Relaxed structures from a DFT study of the reaction O-ZnCl* + H2O → O-Zn(OH)* + HCl (co-reactant's ligand exchange; following O-H* + ZnCl2 → O-ZnCl* + HCl; the grafted Zn is bonded to one O and one OH of the surface) on hydroxylated bixbyite In2O3(111), with 3.4 bridging OH per nm²

They can include metastable forms and reference structures, such as a clean host or a free molecule. Learned potentials proposed many of the starting structures, and made any amorphous part.

A slab (ClH11In48O78Zn), relaxed in r2SCAN+rVV10 with the first 49 atoms held:
139
Lattice="14.3236 0 0 -7.1618 12.4046 0 0 0 27.5" pbc="T T F"
H 4.276 0.312 6.001
H 11.913 3.546 6
H 5.291 8.563 6
H 0.086 6.326 6.257
H -1.729 9.163 6.256
H 1.632 9.319 6.257
O 4.125 0.157 6.938
O 12.12 3.493 6.937
O 5.232 8.755 6.94
O -0.043 6.332 7.211
O 1.694 9.202 7.21
O -1.659 9.272 7.21
O 3.449 5.996 7.621
O -3.697 6.417 7.621
O 0.241 12.394 7.621
O 8.838 3.029 7.812
O 5.363 3.233 7.812
O 7.277 6.14 7.812
O 10.528 0.131 7.859
O 2.008 3.218 7.858
O 8.942 9.053 7.859
In -1.904 5.331 8.169
In 3.492 8.091 8.17
In -1.595 11.385 8.169
In 3.666 1.933 8.328
In 7.031 1.986 8.265
In 10.812 2.209 8.328
In 9.084 5.096 8.264
In 5.364 5.319 8.264
In 7 8.26 8.328
In -0.003 8.269 8.389
In 1.7 5.216 8.525
In -3.497 8.32 8.525
In 1.79 11.269 8.525
In 0.347 2.245 8.673
In -5.394 10.978 8.673
In 5.04 11.583 8.672
O 1.87 0.644 8.817
O 12.826 1.298 8.816
O 6.782 10.46 8.818
O -0.257 4.351 9.133
O 3.517 10.007 9.134
O -3.268 10.448 9.133
O 5.279 0.783 9.196
O 11.002 4.181 9.196
O 5.197 7.437 9.195
O -1.653 7.294 9.305
O 1.667 7.327 9.305
O -0.021 10.185 9.306
O 7.324 2.227 10.339
O 5.447 4.941 10.329
O 8.725 5.185 10.34
O 10.541 1.832 10.549
O 3.474 2.353 10.522
O 7.449 8.202 10.521
O 1.942 4.887 10.684
O -3.901 8.276 10.694
O 1.954 11.653 10.709
O 0.301 2.03 10.836
O -5.55 11.139 10.83
O 5.26 11.647 10.843
In 12.553 1.357 11.143
In 2.054 0.87 11.165
In 5.386 1.311 11.187
In 10.499 4.034 11.212
In 5.565 7.079 11.214
In 6.893 10.176 11.164
In 0.004 4.147 11.307
In -3.578 10.335 11.314
In 3.576 10.331 11.316
In 7.158 4.119 11.365
In 0.264 10.48 11.442
In 8.769 1.183 11.534
In 3.812 4.231 11.466
In 1.782 6.929 11.451
In 8.904 6.978 11.467
In -2.061 7.386 11.459
O -0.29 6.258 11.771
O 1.859 9.033 11.776
O -1.593 9.538 11.791
O -1.924 3.404 11.925
O 5.189 9.047 11.964
O -3.263 12.39 11.953
O 6.854 0.054 12.084
O 10.838 5.917 12.133
O 3.759 6.433 12.128
O 5.596 3.04 12.386
O 8.884 3.252 12.392
O 6.998 6.019 12.372
O 1.636 0.98 13.296
O 12.686 0.976 13.258
O 7.259 10.446 13.257
O 0.273 3.961 13.478
O 3.307 4.086 13.465
O 9.029 7.468 13.468
O -3.879 10.186 13.476
O 3.547 10.676 13.472
O 9.051 0.73 13.656
O 1.486 7 13.8
O -1.858 7.619 13.79
In 2.098 9.094 13.944
O 0.363 10.264 13.907
In -0.339 6.039 13.958
In -1.794 9.674 13.972
In -1.663 3.077 14.096
In 5.38 9.464 14.15
In -3.743 12.337 14.118
In 7.106 0.078 14.201
In 7.168 12.365 14.199
In 3.493 6.078 14.332
In 10.654 6.338 14.333
In 10.966 0.188 14.384
In 7.276 6.294 14.448
In 1.873 2.932 14.479
In 8.941 2.955 14.476
In 5.184 3.199 14.454
In 8.753 9.288 14.464
O -1.995 5.07 14.779
O 3.784 8.166 14.763
O -1.859 11.608 14.788
O 7.003 2.133 14.892
O 10.893 2.307 14.936
O 8.944 5.04 14.883
O 5.455 5.254 14.886
O 3.659 1.842 15.027
O 6.918 8.291 15.035
O 5.574 11.387 15.259
O 0.019 1.939 15.384
O -5.468 11.403 15.392
O 2.166 4.8 15.684
O -4.076 8.131 15.679
H -0.069 1.846 16.344
H -5.511 11.55 16.345
O 3.31 12.172 16.517
H 2.27 4.798 16.64
H -4.162 8.027 16.631
H 10.033 0.514 16.936
Zn 5.143 11.954 17.011
Cl 13.782 0.228 18.38

A slab (ClH13In48O79Zn), relaxed in r2SCAN+rVV10 with the first 49 atoms held:
142
Lattice="14.3236 0 0 -7.1618 12.4046 0 0 0 27.5" pbc="T T F"
H 4.276 0.312 6.001
H 11.913 3.546 6
H 5.291 8.563 6
H 0.086 6.326 6.257
H -1.729 9.163 6.256
H 1.632 9.319 6.257
O 4.125 0.157 6.938
O 12.12 3.493 6.937
O 5.232 8.755 6.94
O -0.043 6.332 7.211
O 1.694 9.202 7.21
O -1.659 9.272 7.21
O 3.449 5.996 7.621
O -3.697 6.417 7.621
O 0.241 12.394 7.621
O 8.838 3.029 7.812
O 5.363 3.233 7.812
O 7.277 6.14 7.812
O 10.528 0.131 7.859
O 2.008 3.218 7.858
O 8.942 9.053 7.859
In -1.904 5.331 8.169
In 3.492 8.091 8.17
In -1.595 11.385 8.169
In 3.666 1.933 8.328
In 7.031 1.986 8.265
In 10.812 2.209 8.328
In 9.084 5.096 8.264
In 5.364 5.319 8.264
In 7 8.26 8.328
In -0.003 8.269 8.389
In 1.7 5.216 8.525
In -3.497 8.32 8.525
In 1.79 11.269 8.525
In 0.347 2.245 8.673
In -5.394 10.978 8.673
In 5.04 11.583 8.672
O 1.87 0.644 8.817
O 12.826 1.298 8.816
O 6.782 10.46 8.818
O -0.257 4.351 9.133
O 3.517 10.007 9.134
O -3.268 10.448 9.133
O 5.279 0.783 9.196
O 11.002 4.181 9.196
O 5.197 7.437 9.195
O -1.653 7.294 9.305
O 1.667 7.327 9.305
O -0.021 10.185 9.306
O 7.331 2.223 10.345
O 5.453 4.938 10.331
O 8.723 5.187 10.347
O 3.482 2.355 10.521
O 7.453 8.19 10.515
O 10.538 1.834 10.551
O 1.94 4.887 10.686
O -3.905 8.276 10.701
O 1.948 11.658 10.704
O 0.301 2.03 10.836
O -5.542 11.143 10.825
O 5.264 11.646 10.841
In 12.545 1.359 11.147
In 6.902 10.171 11.136
In 2.063 0.872 11.158
In 5.397 1.31 11.188
In 10.496 4.036 11.214
In 5.564 7.063 11.206
In 0.002 4.144 11.309
In -3.577 10.337 11.316
In 3.566 10.342 11.306
In 7.163 4.114 11.375
In 0.264 10.482 11.44
In 3.811 4.228 11.47
In 1.777 6.928 11.452
In 8.9 6.981 11.484
In -2.064 7.387 11.464
In 8.778 1.18 11.558
O -0.296 6.257 11.773
O 1.852 9.031 11.768
O -1.59 9.537 11.789
O -1.928 3.413 11.928
O 5.187 9.043 11.924
O -3.252 12.388 11.952
O 6.866 0.059 12.097
O 10.813 5.929 12.147
O 3.757 6.429 12.123
O 5.595 3.043 12.389
O 8.889 3.247 12.409
O 6.99 6.019 12.389
O 7.3 10.396 13.22
O 1.652 0.975 13.281
O 12.678 0.985 13.251
O 3.523 10.678 13.448
O 0.276 3.961 13.48
O 3.311 4.085 13.472
O 8.979 7.472 13.504
O -3.867 10.183 13.479
O 9.07 0.72 13.694
O 1.483 7 13.803
O -1.869 7.616 13.793
In 2.102 9.094 13.939
O 0.361 10.257 13.911
In -0.344 6.033 13.958
In -1.781 9.675 13.97
In -1.661 3.059 14.106
In 5.374 9.47 14.054
In -3.732 12.34 14.12
In 7.117 0.079 14.216
In 7.177 12.359 14.151
In 3.489 6.076 14.331
In 10.646 6.332 14.342
In 10.991 0.161 14.467
In 1.871 2.931 14.49
In 8.958 2.94 14.498
In 5.186 3.2 14.458
In 7.272 6.296 14.469
In 8.763 9.307 14.478
O 3.809 8.162 14.725
O -2.001 5.061 14.774
O -1.852 11.61 14.792
O 7.004 2.138 14.895
O 8.941 5.037 14.899
O 5.457 5.261 14.901
O 3.66 1.842 15.031
O 10.902 2.287 14.976
O 5.603 11.344 15.12
O 6.888 8.321 15.154
O 0.03 1.928 15.361
O -5.471 11.397 15.382
O 2.173 4.805 15.686
O -4.089 8.121 15.685
H -0.082 1.758 16.31
H -5.59 11.579 16.326
H 6.208 8.853 16.54
O 3.441 11.904 16.544
H 2.262 4.815 16.643
H -4.087 8.056 16.644
Zn 5.261 11.309 17.004
H 10.227 0.18 17.109
O 5.747 9.324 17.322
Cl 13.955 0.015 18.139
H 6.345 9.251 18.072

A slab (ClH13In48O79Zn), relaxed in r2SCAN+rVV10 with the first 49 atoms held:
142
Lattice="14.3236 0 0 -7.1618 12.4046 0 0 0 27.5" pbc="T T F"
H 4.276 0.312 6.001
H 11.913 3.546 6
H 5.291 8.563 6
H 0.086 6.326 6.257
H -1.729 9.163 6.256
H 1.632 9.319 6.257
O 4.125 0.157 6.938
O 12.12 3.493 6.937
O 5.232 8.755 6.94
O -0.043 6.332 7.211
O 1.694 9.202 7.21
O -1.659 9.272 7.21
O 3.449 5.996 7.621
O -3.697 6.417 7.621
O 0.241 12.394 7.621
O 8.838 3.029 7.812
O 5.363 3.233 7.812
O 7.277 6.14 7.812
O 10.528 0.131 7.859
O 2.008 3.218 7.858
O 8.942 9.053 7.859
In -1.904 5.331 8.169
In 3.492 8.091 8.17
In -1.595 11.385 8.169
In 3.666 1.933 8.328
In 7.031 1.986 8.265
In 10.812 2.209 8.328
In 9.084 5.096 8.264
In 5.364 5.319 8.264
In 7 8.26 8.328
In -0.003 8.269 8.389
In 1.7 5.216 8.525
In -3.497 8.32 8.525
In 1.79 11.269 8.525
In 0.347 2.245 8.673
In -5.394 10.978 8.673
In 5.04 11.583 8.672
O 1.87 0.644 8.817
O 12.826 1.298 8.816
O 6.782 10.46 8.818
O -0.257 4.351 9.133
O 3.517 10.007 9.134
O -3.268 10.448 9.133
O 5.279 0.783 9.196
O 11.002 4.181 9.196
O 5.197 7.437 9.195
O -1.653 7.294 9.305
O 1.667 7.327 9.305
O -0.021 10.185 9.306
O 7.327 2.238 10.333
O 5.452 4.94 10.328
O 8.726 5.185 10.342
O 10.543 1.832 10.549
O 3.474 2.356 10.521
O 7.452 8.202 10.521
O 1.942 4.893 10.686
O -3.906 8.272 10.69
O 1.957 11.647 10.713
O 0.303 2.034 10.836
O -5.554 11.142 10.833
O 5.256 11.645 10.845
In 12.554 1.356 11.136
In 2.054 0.871 11.165
In 5.381 1.319 11.182
In 10.501 4.033 11.211
In 5.57 7.074 11.211
In 6.892 10.178 11.161
In 0.005 4.152 11.309
In -3.583 10.334 11.309
In 3.572 10.318 11.321
In 7.162 4.119 11.369
In 8.765 1.181 11.523
In 3.813 4.234 11.464
In 1.787 6.939 11.461
In 8.907 6.977 11.467
In -2.059 7.387 11.458
In 0.265 10.475 11.453
O -0.283 6.263 11.779
O 1.871 9.03 11.796
O -1.607 9.533 11.771
O -1.922 3.4 11.927
O 5.198 9.042 11.956
O -3.265 12.391 11.952
O 6.852 0.075 12.063
O 10.842 5.916 12.132
O 3.765 6.427 12.124
O 5.598 3.043 12.388
O 8.889 3.247 12.395
O 7.001 6.017 12.376
O 1.635 0.983 13.297
O 12.695 0.974 13.251
O 7.252 10.447 13.264
O 0.279 3.965 13.481
O 3.313 4.083 13.464
O 9.034 7.462 13.47
O -3.884 10.185 13.471
O 3.564 10.656 13.485
O 9.053 0.722 13.65
O 1.497 7.012 13.823
O -1.855 7.62 13.791
O 0.327 10.297 13.803
In -0.329 6.046 13.966
In 2.074 9.112 14.005
In -1.794 9.679 13.957
In -1.658 3.074 14.096
In 5.401 9.448 14.132
In -3.742 12.339 14.114
In 7.09 0.08 14.175
In 7.172 12.367 14.201
In 10.972 0.181 14.347
In 3.511 6.067 14.325
In 10.663 6.335 14.331
In 1.877 2.936 14.48
In 8.951 2.944 14.477
In 5.19 3.191 14.456
In 7.286 6.288 14.453
In 8.764 9.282 14.466
O -1.988 5.066 14.777
O 3.845 8.126 14.762
O -1.869 11.611 14.793
O 7.01 2.123 14.893
O 8.955 5.03 14.887
O 5.473 5.238 14.895
O 3.659 1.841 15.031
O 10.904 2.275 14.953
O 6.938 8.29 15.047
O 5.568 11.405 15.276
O 0.017 1.942 15.388
O -5.464 11.404 15.392
O 2.179 4.794 15.686
O -4.068 8.126 15.679
H -0.087 1.875 16.349
H 2.956 8.996 16.284
O 2.158 9.565 16.266
H -5.472 11.549 16.346
H 2.478 10.484 16.437
O 3.246 12.065 16.513
H 2.279 4.79 16.643
H -4.148 8.021 16.631
H 9.909 0.359 16.951
Zn 5.129 12.006 16.996
Cl 13.578 0.421 18.463

A slab (ClH13In48O79Zn), relaxed in r2SCAN+rVV10 with the first 49 atoms held:
142
Lattice="14.3236 0 0 -7.1618 12.4046 0 0 0 27.5" pbc="T T F"
H 4.276 0.312 6.001
H 11.913 3.546 6
H 5.291 8.563 6
H 0.086 6.326 6.257
H -1.729 9.163 6.256
H 1.632 9.319 6.257
O 4.125 0.157 6.938
O 12.12 3.493 6.937
O 5.232 8.755 6.94
O -0.043 6.332 7.211
O 1.694 9.202 7.21
O -1.659 9.272 7.21
O 3.449 5.996 7.622
O -3.696 6.416 7.621
O 0.241 12.394 7.621
O 8.838 3.029 7.812
O 5.363 3.233 7.812
O 7.277 6.14 7.812
O 10.528 0.13 7.859
O 2.008 3.218 7.858
O 8.942 9.052 7.859
In -1.904 5.331 8.169
In 3.492 8.091 8.17
In -1.595 11.385 8.169
In 3.666 1.933 8.328
In 7.031 1.986 8.265
In 10.812 2.209 8.328
In 9.084 5.096 8.264
In 5.364 5.319 8.264
In 7 8.26 8.328
In -0.003 8.269 8.389
In 1.7 5.216 8.525
In -3.497 8.32 8.525
In 1.79 11.269 8.525
In 0.347 2.245 8.673
In -5.394 10.978 8.673
In 5.04 11.583 8.672
O 1.87 0.644 8.817
O 12.826 1.298 8.816
O 6.782 10.46 8.818
O -0.257 4.351 9.133
O 3.517 10.007 9.134
O -3.268 10.448 9.133
O 5.279 0.783 9.196
O 11.002 4.181 9.196
O 5.198 7.437 9.195
O -1.653 7.294 9.305
O 1.667 7.327 9.305
O -0.021 10.185 9.306
O 7.327 2.224 10.344
O 5.445 4.941 10.333
O 8.721 5.185 10.344
O 10.538 1.833 10.549
O 3.478 2.354 10.522
O 7.452 8.192 10.515
O 1.945 4.892 10.688
O -3.903 8.276 10.698
O 1.945 11.656 10.703
O 0.302 2.032 10.836
O -5.542 11.144 10.823
O 5.261 11.644 10.84
In 12.546 1.358 11.148
In 6.902 10.174 11.135
In 2.058 0.871 11.166
In 5.391 1.31 11.189
In 10.496 4.035 11.213
In 5.566 7.062 11.206
In 0.003 4.145 11.311
In -3.579 10.337 11.317
In 3.563 10.338 11.302
In 7.161 4.113 11.373
In 0.259 10.483 11.44
In 3.811 4.226 11.475
In 1.779 6.93 11.452
In 8.903 6.979 11.477
In -2.062 7.387 11.463
In 8.775 1.18 11.552
O -0.289 6.26 11.778
O 1.848 9.028 11.773
O -1.594 9.536 11.79
O -1.927 3.413 11.925
O 5.184 9.038 11.926
O -3.258 12.39 11.956
O 6.86 0.058 12.093
O 10.822 5.925 12.14
O 3.758 6.444 12.147
O 5.59 3.045 12.39
O 8.888 3.247 12.404
O 6.992 6.015 12.381
O 12.676 0.987 13.249
O 7.297 10.413 13.216
O 1.641 0.974 13.292
O 3.519 10.659 13.44
O 0.275 3.963 13.483
O 3.302 4.084 13.473
O 8.997 7.47 13.489
O -3.873 10.183 13.479
O 9.064 0.718 13.679
O 1.49 7.008 13.817
O -1.863 7.616 13.795
In 2.091 9.103 13.944
O 0.353 10.261 13.909
In -0.342 6.034 13.962
In 5.393 9.487 14.041
In -1.791 9.675 13.974
In -1.668 3.059 14.104
In -3.742 12.336 14.127
In 7.113 0.079 14.212
In 7.165 12.36 14.178
In 3.48 6.072 14.34
In 10.647 6.333 14.34
In 10.98 0.16 14.453
In 1.866 2.927 14.491
In 8.954 2.94 14.493
In 5.181 3.2 14.46
In 7.275 6.293 14.458
In 8.755 9.297 14.476
O -2.002 5.061 14.772
O 3.789 8.184 14.828
O -1.858 11.612 14.791
O 7.001 2.139 14.891
O 8.939 5.035 14.892
O 5.447 5.265 14.898
O 3.656 1.843 15.032
O 10.895 2.283 14.969
O 6.882 8.303 15.096
O 5.574 11.355 15.122
O 0.02 1.931 15.373
O -5.482 11.385 15.386
O 2.167 4.804 15.691
O -4.09 8.121 15.682
H -0.107 1.773 16.321
H -5.615 11.531 16.334
H 4.364 8.715 16.398
O 3.301 11.819 16.463
H 2.258 4.809 16.648
H -4.13 8.041 16.639
H 5.872 8.751 16.636
H 10.064 0.067 17.046
O 5.035 9.105 17.026
Zn 5.086 11.157 16.989
Cl 6.67 12.132 18.144

A slab (H12In48O79Zn), relaxed in r2SCAN+rVV10 with the first 49 atoms held:
140
Lattice="14.3236 0 0 -7.1618 12.4046 0 0 0 27.5" pbc="T T F"
H 4.276 0.312 6.001
H 11.913 3.546 6
H 5.291 8.563 6
H 0.086 6.326 6.257
H -1.729 9.163 6.256
H 1.632 9.319 6.257
O 4.125 0.157 6.938
O 12.12 3.493 6.937
O 5.232 8.755 6.94
O -0.043 6.332 7.211
O 1.694 9.202 7.21
O -1.659 9.272 7.21
O 3.449 5.996 7.621
O -3.697 6.417 7.621
O 0.241 12.394 7.621
O 8.838 3.029 7.812
O 5.363 3.233 7.812
O 7.277 6.14 7.812
O 10.528 0.131 7.859
O 2.008 3.218 7.858
O 8.942 9.053 7.859
In -1.904 5.331 8.169
In 3.492 8.091 8.17
In -1.595 11.385 8.169
In 3.666 1.933 8.328
In 7.031 1.986 8.265
In 10.812 2.209 8.328
In 9.084 5.096 8.264
In 5.364 5.319 8.264
In 7 8.26 8.328
In -0.003 8.269 8.389
In 1.7 5.216 8.525
In -3.497 8.32 8.525
In 1.79 11.269 8.525
In 0.347 2.245 8.673
In -5.394 10.978 8.673
In 5.04 11.583 8.672
O 1.87 0.644 8.817
O 12.826 1.298 8.816
O 6.782 10.46 8.818
O -0.257 4.351 9.133
O 3.517 10.007 9.134
O -3.268 10.448 9.133
O 5.279 0.783 9.196
O 11.002 4.181 9.196
O 5.197 7.437 9.195
O -1.653 7.294 9.305
O 1.667 7.327 9.305
O -0.021 10.185 9.306
O 7.323 2.228 10.34
O 5.445 4.941 10.33
O 8.724 5.186 10.341
O 10.539 1.833 10.548
O 3.478 2.354 10.521
O 7.449 8.203 10.521
O 1.941 4.888 10.685
O -3.901 8.276 10.694
O 1.957 11.651 10.711
O 0.302 2.032 10.834
O -5.55 11.14 10.831
O 5.259 11.647 10.842
In 12.549 1.359 11.138
In 2.057 0.87 11.162
In 5.387 1.312 11.186
In 10.499 4.035 11.212
In 5.563 7.08 11.215
In 6.893 10.176 11.167
In 0.003 4.146 11.308
In -3.579 10.335 11.314
In 3.579 10.327 11.316
In 7.157 4.12 11.366
In 0.266 10.48 11.439
In 8.768 1.182 11.533
In 3.81 4.23 11.471
In 1.78 6.928 11.453
In 8.903 6.98 11.467
In -2.061 7.387 11.46
O -0.291 6.259 11.772
O 1.86 9.032 11.777
O -1.59 9.538 11.789
O -1.925 3.406 11.926
O 5.191 9.046 11.969
O -3.258 12.388 11.951
O 6.857 0.055 12.084
O 10.834 5.919 12.133
O 3.757 6.432 12.129
O 5.595 3.041 12.39
O 8.884 3.251 12.393
O 6.995 6.018 12.373
O 12.675 0.98 13.245
O 1.645 0.983 13.285
O 7.258 10.449 13.258
O 0.275 3.964 13.48
O 3.303 4.083 13.471
O 9.026 7.471 13.469
O -3.876 10.184 13.475
O 3.547 10.673 13.475
O 9.05 0.731 13.659
O 1.485 6.997 13.802
O -1.86 7.62 13.79
In 2.099 9.09 13.945
O 0.365 10.264 13.912
In -0.342 6.037 13.957
In -1.789 9.676 13.969
In -1.657 3.07 14.102
In -3.742 12.339 14.115
In 7.104 0.083 14.2
In 5.381 9.478 14.165
In 7.168 12.377 14.185
In 3.492 6.077 14.334
In 10.653 6.339 14.331
In 10.966 0.184 14.377
In 7.272 6.3 14.448
In 1.866 2.928 14.492
In 8.944 2.958 14.476
In 5.179 3.199 14.456
In 8.753 9.293 14.462
O -1.998 5.068 14.78
O 3.786 8.165 14.765
O -1.858 11.611 14.789
O 7.004 2.136 14.898
O 10.894 2.303 14.948
O 8.94 5.044 14.887
O 5.455 5.254 14.892
O 3.659 1.84 15.036
O 6.92 8.297 15.043
O 5.579 11.413 15.261
O 0.021 1.935 15.374
O -5.459 11.409 15.384
O 2.17 4.802 15.69
O -4.077 8.131 15.68
H -0.094 1.724 16.326
H -5.506 11.579 16.333
O 3.325 12.194 16.537
H 2.273 4.803 16.646
H -4.175 8.017 16.63
H 10.009 0.534 16.915
Zn 5.184 12.19 16.961
O 13.764 0.587 17.773
H 13.579 1.01 18.614

A slab (H12In48O79Zn), relaxed in r2SCAN+rVV10 with the first 49 atoms held:
140
Lattice="14.3236 0 0 -7.1618 12.4046 0 0 0 27.5" pbc="T T F"
H 4.276 0.312 6.001
H 11.913 3.546 6
H 5.291 8.563 6
H 0.086 6.326 6.257
H -1.729 9.163 6.256
H 1.632 9.319 6.257
O 4.125 0.157 6.938
O 12.12 3.493 6.937
O 5.232 8.755 6.94
O -0.043 6.332 7.211
O 1.694 9.202 7.21
O -1.659 9.272 7.21
O 3.449 5.996 7.621
O -3.697 6.417 7.621
O 0.241 12.394 7.621
O 8.838 3.029 7.812
O 5.363 3.233 7.812
O 7.277 6.14 7.812
O 10.528 0.131 7.859
O 2.008 3.218 7.858
O 8.942 9.053 7.859
In -1.904 5.331 8.169
In 3.492 8.091 8.17
In -1.595 11.385 8.169
In 3.666 1.933 8.328
In 7.031 1.986 8.265
In 10.812 2.209 8.328
In 9.084 5.096 8.264
In 5.364 5.319 8.264
In 7 8.26 8.328
In -0.003 8.269 8.389
In 1.7 5.216 8.525
In -3.497 8.32 8.525
In 1.79 11.269 8.525
In 0.347 2.245 8.673
In -5.394 10.978 8.673
In 5.04 11.583 8.672
O 1.87 0.644 8.817
O 12.826 1.298 8.816
O 6.782 10.46 8.818
O -0.257 4.351 9.133
O 3.517 10.007 9.134
O -3.268 10.448 9.133
O 5.279 0.783 9.196
O 11.002 4.181 9.196
O 5.197 7.437 9.195
O -1.653 7.294 9.305
O 1.667 7.327 9.305
O -0.021 10.185 9.306
O 7.324 2.228 10.34
O 5.445 4.941 10.33
O 8.724 5.186 10.341
O 10.539 1.833 10.548
O 3.478 2.354 10.521
O 7.449 8.203 10.521
O 1.941 4.888 10.685
O -3.901 8.276 10.694
O 1.957 11.651 10.711
O 0.302 2.032 10.835
O -5.55 11.14 10.831
O 5.259 11.647 10.842
In 12.55 1.36 11.138
In 2.057 0.87 11.162
In 5.387 1.312 11.186
In 10.499 4.035 11.211
In 5.563 7.08 11.215
In 6.893 10.176 11.166
In 0.003 4.146 11.308
In -3.58 10.335 11.314
In 3.579 10.328 11.316
In 7.157 4.119 11.366
In 0.266 10.48 11.439
In 8.768 1.182 11.533
In 3.81 4.229 11.471
In 1.78 6.928 11.453
In 8.903 6.98 11.467
In -2.061 7.387 11.46
O -0.291 6.259 11.772
O 1.86 9.032 11.776
O -1.59 9.538 11.789
O -1.924 3.406 11.925
O 5.191 9.046 11.969
O -3.258 12.387 11.951
O 6.857 0.056 12.084
O 10.834 5.919 12.134
O 3.757 6.431 12.129
O 5.595 3.041 12.389
O 8.884 3.252 12.393
O 6.995 6.018 12.373
O 12.676 0.981 13.246
O 1.645 0.983 13.285
O 7.258 10.449 13.258
O 0.275 3.964 13.481
O 3.303 4.082 13.471
O 9.026 7.471 13.47
O -3.876 10.184 13.475
O 3.547 10.673 13.475
O 9.05 0.731 13.659
O 1.485 6.997 13.802
O -1.86 7.62 13.79
In 2.099 9.09 13.945
O 0.364 10.263 13.911
In -0.342 6.037 13.957
In -1.789 9.676 13.969
In -1.657 3.071 14.102
In -3.742 12.339 14.116
In 7.104 0.083 14.201
In 5.381 9.478 14.164
In 7.168 12.377 14.185
In 3.492 6.077 14.334
In 10.653 6.339 14.331
In 10.966 0.184 14.377
In 7.273 6.3 14.449
In 1.866 2.928 14.492
In 8.943 2.959 14.476
In 5.179 3.199 14.456
In 8.753 9.293 14.463
O -1.998 5.069 14.78
O 3.786 8.165 14.765
O -1.858 11.611 14.789
O 7.004 2.136 14.897
O 10.893 2.306 14.945
O 8.94 5.044 14.89
O 5.455 5.254 14.892
O 3.659 1.84 15.037
O 6.92 8.297 15.043
O 5.577 11.412 15.259
O 0.022 1.934 15.375
O -5.46 11.41 15.384
O 2.172 4.804 15.69
O -4.077 8.131 15.681
H -0.089 1.72 16.327
H -5.509 11.581 16.333
O 3.329 12.212 16.54
H 2.277 4.805 16.645
H -4.174 8.017 16.631
H 10.025 0.565 16.908
Zn 5.188 12.19 16.961
O 13.781 0.567 17.77
H 13.607 0.984 18.616

A slab (H12In48O79Zn), relaxed in r2SCAN+rVV10 with the first 49 atoms held:
140
Lattice="14.3236 0 0 -7.1618 12.4046 0 0 0 27.5" pbc="T T F"
H 4.276 0.312 6.001
H 11.913 3.546 6
H 5.291 8.563 6
H 0.086 6.326 6.257
H -1.729 9.163 6.256
H 1.632 9.319 6.257
O 4.125 0.157 6.938
O 12.12 3.493 6.937
O 5.232 8.755 6.94
O -0.043 6.332 7.211
O 1.694 9.202 7.21
O -1.659 9.272 7.21
O 3.449 5.996 7.622
O -3.696 6.416 7.621
O 0.241 12.394 7.621
O 8.838 3.029 7.812
O 5.363 3.233 7.812
O 7.277 6.14 7.812
O 10.528 0.13 7.859
O 2.008 3.218 7.858
O 8.942 9.052 7.859
In -1.904 5.331 8.169
In 3.492 8.091 8.17
In -1.595 11.385 8.169
In 3.666 1.933 8.328
In 7.031 1.986 8.265
In 10.812 2.209 8.328
In 9.084 5.096 8.264
In 5.364 5.319 8.264
In 7 8.26 8.328
In -0.003 8.269 8.389
In 1.7 5.216 8.525
In -3.497 8.32 8.525
In 1.79 11.269 8.525
In 0.347 2.245 8.673
In -5.394 10.978 8.673
In 5.04 11.583 8.672
O 1.87 0.644 8.817
O 12.826 1.298 8.816
O 6.782 10.46 8.818
O -0.257 4.351 9.133
O 3.517 10.007 9.134
O -3.268 10.448 9.133
O 5.279 0.783 9.196
O 11.002 4.181 9.196
O 5.198 7.437 9.195
O -1.653 7.294 9.305
O 1.667 7.327 9.305
O -0.021 10.185 9.306
O 7.324 2.228 10.34
O 5.446 4.941 10.33
O 8.724 5.186 10.341
O 10.538 1.833 10.548
O 3.478 2.354 10.521
O 7.45 8.203 10.521
O 1.941 4.888 10.685
O -3.901 8.276 10.694
O 1.957 11.651 10.711
O 0.301 2.032 10.834
O -5.55 11.14 10.831
O 5.259 11.647 10.842
In 12.549 1.359 11.138
In 2.057 0.87 11.162
In 5.387 1.312 11.186
In 10.499 4.035 11.212
In 5.563 7.08 11.215
In 6.893 10.176 11.166
In 0.003 4.146 11.308
In -3.579 10.335 11.314
In 3.579 10.328 11.316
In 7.157 4.119 11.366
In 0.266 10.48 11.439
In 8.768 1.182 11.534
In 3.81 4.23 11.471
In 1.78 6.928 11.453
In 8.904 6.979 11.467
In -2.061 7.388 11.46
O -0.291 6.259 11.772
O 1.86 9.032 11.777
O -1.59 9.539 11.789
O -1.925 3.406 11.926
O 5.191 9.046 11.969
O -3.258 12.388 11.951
O 6.857 0.056 12.084
O 10.834 5.919 12.133
O 3.757 6.431 12.129
O 5.595 3.041 12.389
O 8.884 3.251 12.393
O 6.995 6.018 12.373
O 12.675 0.981 13.246
O 1.645 0.982 13.285
O 7.259 10.448 13.257
O 0.275 3.964 13.481
O 3.303 4.083 13.471
O 9.027 7.472 13.469
O -3.876 10.184 13.474
O 3.547 10.672 13.475
O 9.051 0.731 13.66
O 1.485 6.997 13.802
O -1.861 7.62 13.79
In 2.099 9.09 13.945
O 0.365 10.263 13.913
In -0.342 6.037 13.957
In -1.788 9.676 13.969
In -1.657 3.07 14.102
In -3.742 12.339 14.115
In 7.104 0.083 14.201
In 5.381 9.478 14.164
In 7.168 12.377 14.184
In 3.492 6.077 14.334
In 10.652 6.339 14.33
In 10.966 0.183 14.378
In 7.272 6.3 14.448
In 1.866 2.928 14.492
In 8.944 2.959 14.477
In 5.179 3.199 14.456
In 8.753 9.293 14.462
O -1.998 5.068 14.78
O 3.786 8.165 14.765
O -1.858 11.611 14.789
O 7.004 2.136 14.898
O 10.893 2.304 14.948
O 8.94 5.045 14.889
O 5.455 5.254 14.892
O 3.658 1.84 15.036
O 6.92 8.297 15.043
O 5.579 11.412 15.258
O 0.022 1.934 15.374
O -5.46 11.409 15.384
O 2.171 4.803 15.69
O -4.077 8.132 15.68
H -0.089 1.721 16.326
H -5.511 11.58 16.333
O 3.332 12.202 16.54
H 2.276 4.804 16.645
H -4.173 8.019 16.63
H 10.023 0.549 16.915
Zn 5.19 12.186 16.962
O 13.782 0.568 17.768
H 13.617 0.969 18.624
